| Compound | Symmetry | System | Functional | Ionization potential [eV] |
|---|---|---|---|---|
| Cs6InGaSb4 | P21/m | (101) surface | r2SCAN | 2.51 |
| delafossite RhCuO$_2$(01-12) surface | R-3m | - | r2SCAN+rVV10 | 4.82 |
| Ba3Ti3O6(BO3)2 | P-62m | (0001) surface | r2SCAN | 4.66 |
| anti-La2O3-type Mg$_3$N$_2$(0001) surface | - | - | r2SCAN | 3.26 |
| MgB$_2$O$_4$(110) surface | I-4 | - | r2SCAN | 7.54 |
| Mg2CdAs2 | I41/acd | (112) surface | r2SCAN | 4.54 |
| chalcopyrite ZnGeAs2 | I-42d | (110) surface | r2SCAN+rVV10 | 5.18 |
| Nb$_2$PbO$_6$(100) surface | C2/c | - | r2SCAN | 5.62 |